{"compound": "monoclinic gallium sesquioxide", "system": "P at the O position, charge 0, spin 1/2, on the O site with 3 Ga at a mean 1.91 Å, about Cs symmetry, nucleus: Ga with 6 O at 1.94 to 2.08 Å, 4.51 Å from the atom with the most spin, mean of 2 alike", "method": "r²SCAN on HSE06 geometries", "remark": "this charge is never the stable one; the isotropic part lacks core polarization; in a test radical the isotropic part was over 25% off the all-electron value", "A_iso(⁶⁹Ga) [MHz]": 21.9, "anisotropic part (A∥ − a_iso)/2 of the ⁶⁹Ga hyperfine interaction [MHz]": 2.00}
{"compound": "wurtzite gallium mononitride", "system": "vacancy–vacancy defect pair (V_N–V_Ga), charge +3, spin 3/2, about Cs symmetry, nucleus: Ga with 4 N at 1.93 to 1.95 Å, 1.94 Å from the atom with the most spin, mean of 2 alike", "method": "HSE06", "remark": "a state with opposed spins is lower; the ground state is unsure; the isotropic part lacks core polarization", "A_iso(⁶⁹Ga) [MHz]": -33.4, "anisotropic part (A∥ − a_iso)/2 of the ⁶⁹Ga hyperfine interaction [MHz]": -0.33}
{"compound": "indium gallium zinc oxide", "space_group": "No. 10", "system": "P at the O position, Ga and Zn ordered in rows, charge 0, spin 1/2, on the O site with 2 Ga and 2 Zn at a mean 2.03 Å, about Cs symmetry, nucleus: Ga with 3 O at 1.84 to 1.90 Å and 1 P at 2.21 Å, 2.21 Å from the atom with the most spin, mean of 2 alike", "method": "HSE06", "remark": "this charge is never the stable one; the isotropic part lacks core polarization", "A_iso(⁶⁹Ga) [MHz]": -70.3, "anisotropic part (A∥ − a_iso)/2 of the ⁶⁹Ga hyperfine interaction [MHz]": -1.86}
{"compound": "cubic gallium monoarsenide", "system": "missing Ga atom, charge -1, spin 1, about C3v symmetry, nucleus: Ga with 4 As at 2.43 to 2.48 Å, 4.58 Å from the atom with the most spin, mean of 3 alike", "method": "DD-PBE0 on HSE06 geometries", "remark": "probably depends on the cell's size; the isotropic part lacks core polarization", "A_iso(⁶⁹Ga) [MHz]": 4.24, "anisotropic part (A∥ − a_iso)/2 of the ⁶⁹Ga hyperfine interaction [MHz]": 1.36}
{"compound": "zinc-blende gallium monophosphide", "system": "missing Ga atom, charge -2, spin 1/2, about C3v symmetry, nucleus: Ga with 4 P at 2.32 to 2.39 Å, 4.48 Å from the atom with the most spin, mean of 6 alike", "method": "PBEsol on HSE06 geometries", "remark": "the isotropic part lacks core polarization", "A_iso(⁶⁹Ga) [MHz]": -6.91, "anisotropic part (A∥ − a_iso)/2 of the ⁶⁹Ga hyperfine interaction [MHz]": -0.17}